When the polar Pca2₁ phase of ZrO₂ with 6.25 cat.% V and N on 3.12% of anion sites (no applied stress, random alloy modelled by one Zr₃₀V₂O₆₂N₂ SQS, single-domain, axis convention: 1 the longest axis, 3 parallel to P on the fluorite-referenced branch) is calculated with r2SCAN+rVV10 (remark: functionals disagree widely), the electronic (clamped-ion) part of the piezoelectric coefficient e33 is 0.67 C m⁻² and the e33 (internal-strain contribution) is -2.43 C m⁻².
When polar orthorhombic (Pca21) Hf0.5Zr0.5O2 with Y on 6.25% of the cation sites and Cl on 3.12% of the anion sites (stress-free, one quasi-random Hf15Zr15Y2O62Cl2 cell, single domain, axis 1 the long one and 3 along the polarization as counted from fluorite) is calculated with r2SCAN+rVV10, the electronic (clamped-ion) part of the piezoelectric coefficient e33 is 0.59 C m⁻², the e33 (internal-strain contribution) is -2.20 C m⁻² and the clamped-ion elastic constant C33 is 415 GPa.
When Pca2₁ Hf₀.₅Zr₀.₅O₂ with Ba on 3.12% and W on 3.12% of the cation sites (no applied stress, random alloy modelled by one Hf₁₅Zr₁₅BaWO₆₄ SQS, single-domain, axis convention: 1 the longest axis, 3 parallel to P on the fluorite-referenced branch) is calculated with r2SCAN+rVV10, the electronic (clamped-ion) part of the piezoelectric coefficient e33 is 0.63 C m⁻², the e33 (internal-strain contribution) is -2.49 C m⁻² and the clamped-ion elastic constant C33 is 430 GPa.